{"compound": "CsCl-type WTa", "system": "single copper impurity atom", "method": "DFT-r2SCAN", "remark": "it replaces W; with a chemical potential of -0.18 eV for the replaced atom", "solution enthalpy referenced to the pure solute element [eV]": 0.65}